Simulation summary

With r2SCAN, we obtain for Cl_{i} in monoclinic Al7BN8 in Cm, monoclinic (ordered phase of the alloy) a minimum Cl–B interatomic distance in charge state -1 of 1.79 Å.